First-principles data

Task: estimate the DFT-HSE06 result for Cd6 Hg1 S6 Te2 Zn1 in P1.
Answer: Cd3ZnS3Te–Cd3HgS3Te mixing energy (Cm endmembers as reference) -0.993 meV per atom